Calculated properties

At the PET-MAD-S 1.6 (machine-learned potential) level, VHfCN (space group R3m) (+0.75% [1-100] uniaxial strain) shows a total energy per atom referenced to zero strain of 0.672 meV atom⁻¹ and a stress along the uniaxial loading direction (positive for tension) of 2.781 GPa.
At the PET-MAD-S 1.6 (machine-learned potential) level, Ta2WSiC4 (space group P3m1) ((0001) biaxial strain, ε = +2.25%) shows a total energy per atom referenced to zero strain of 13.74 meV atom⁻¹ and an average in-plane normal stress (+ tensile, − compressive) of 7.374 GPa.
At the TM level, In3AlNAs3 (space group P3m1) (+2.4% biaxial strain in the (0001) plane, other dimensions held) shows a total energy per atom referenced to zero strain of 12.00 meV atom⁻¹ and an average in-plane normal stress (+ tensile, − compressive) of 3.421 GPa.
At the DFT-r2SCAN level, IrSbTe (space group P213) ((111) biaxial strain, ε = +2%) (remark: doubtful: two programs disagree under PBEsol) shows a total energy per atom referenced to zero strain of 13.67 meV atom⁻¹.
At the MACE-MPA-0+D3(BJ) (machine-learned potential) level, Mg6SeS2Te3 (space group P31m) (-0.5% biaxial strain in the (0001) plane) shows a total energy per atom referenced to zero strain of 0.333 meV atom⁻¹ and an average in-plane normal stress (+ tensile, − compressive) of -0.378 GPa.
According to rigid-ion Morse (force field), Ba3Sn2O7 (space group Cmmm) (-1.6% biaxial strain in the (100) plane) (remark: doubtful: it relaxed to a cell whose proportions differ from the given one's by over 8%) has a total energy per atom referenced to zero strain of 4.529 meV atom⁻¹ and an average in-plane normal stress (+ tensile, − compressive) of -3.169 GPa.
According to rVV10, SiTe (silicon monotelluride) (space group C2) (+0.5% [100] uniaxial strain) has a total energy per atom referenced to zero strain of 0.052 meV atom⁻¹ and a stress along the uniaxial loading direction (positive for tension) of 0.102 GPa.
At the PET-OMAD-S (machine-learned potential) level, HfNb2Si2C5 (space group R3m) ((0001) biaxial strain, ε = -4.5%) shows a total energy per atom referenced to zero strain of 57.61 meV atom⁻¹ and an average in-plane normal stress (+ tensile, − compressive) of -16.53 GPa.
According to DFT-PBEsol, Rb2K2AgAuP2 (space group Pm) (+1.5% biaxial strain parallel to (010), zero out-of-plane strain) has a total energy per atom referenced to zero strain of 2.190 meV atom⁻¹ and an average in-plane normal stress (+ tensile, − compressive) of 0.811 GPa.
According to PET-OMat-S (machine-learned potential), Mg5NiIn (space group P4/mmm) (-0.75% biaxial strain in the (001) plane) has a total energy per atom referenced to zero strain of 0.513 meV atom⁻¹ and an average in-plane normal stress (+ tensile, − compressive) of -0.518 GPa.
At the MACE-MPA-0 (machine-learned potential) level, Co4Ga (space group I4/m) (-3.6% biaxial strain parallel to (001), zero out-of-plane strain) shows a total energy per atom referenced to zero strain of 40.15 meV atom⁻¹ and an average in-plane normal stress (+ tensile, − compressive) of -17.77 GPa.
At the DFT-PBEsol level, rhombohedral lanthanum aluminium oxide ((10-10) biaxial strain, ε = +2%) shows a total energy per atom referenced to zero strain of 8.153 meV atom⁻¹ and an average in-plane normal stress (+ tensile, − compressive) of 6.755 GPa.
According to DFT (LDA), Pb4Sn2Se5Te (space group P3m1) (+2.4% shear strain between [1-100] and [11-20]) has a total energy per atom referenced to zero strain of 1.796 meV atom⁻¹ and a τ of 0.837 GPa.
According to DFT-r2SCAN, In2Cu3SnSb3 (space group Cm) (+3% [010] uniaxial strain) (remark: doubtful: the k-mesh, or the interpolation on it, may be too coarse) has a total energy per atom referenced to zero strain of 1.102 meV atom⁻¹ and a stress along the uniaxial loading direction (positive for tension) of 0.470 GPa.
According to HSE06+D3, ordered TiI2.5Br0.5 (space group Amm2) (+3% biaxial strain parallel to (001), zero out-of-plane strain) (remark: doubtful: two programs disagree under rev-vdW-DF2) has a total energy per atom referenced to zero strain of 5.915 meV atom⁻¹.
At the DFT-PBEsol level, CsSrH3 (space group Pm-3m) (-1% [001] uniaxial strain) shows a total energy per atom referenced to zero strain of 0.374 meV atom⁻¹ and a stress along the uniaxial loading direction (positive for tension) of -0.480 GPa.